Computed values

According to DFT (PBEsol), Ti2GaS4 (space group Fd-3m) (at 9 GPa) has an electronic DOS in a window of about ±0.4 eV centered on the Fermi energy of 0.617 states/eV per atom.
At the DFT (PBEsol) level, CdZn5Se3Te3 (space group P3m1, #156) shows a lowest optical phonon frequency at Γ (imaginary shown as negative) of 21.11 cm⁻¹.
According to DFT-LDA, Sn2AsBr (space group Amm2) (at 1.5 GPa) has a mean magnitude of the group velocity on the Fermi surface of 5.003 10⁵ m/s.
At the RPBE level, CuSn4 (space group Ccce, #68) ((001)-plane biaxial strain: -2%) shows a cell volume per atom of 25.3 Å³ per atom.
According to GW (G0W0 from PBE), SrCa3F8 (space group Pm-3m, #221) has a calculated bandgap of 10.48 eV.
According to PBE+D3(BJ), ScSbSe2Te (space group R3m) has a B_0 of 41 GPa.
At the LAK level, CoFe2O4 (space group Fd-3m, #227) ((001)-plane biaxial strain: +1%) (remark: doubtful) shows a strain energy per atom of -180.4 meV/atom and an average in-plane stress (σ_xx + σ_yy)/2 (tensile > 0) of 2.068 GPa.
According to DFT (PBEsol), Cu2InAlO4 (space group Imm2, #44) ((100)-plane biaxial strain: -1%) has an a-axis length of 3.085 Å, a b-axis lattice constant of 22.52 Å, a lattice constant c of 5.364 Å, a density ρ of 5.932 g/cm^3, a mean nearest-neighbour distance of 1.870 Å and a minimum distance from In to its nearest neighbors of 2.135 Å.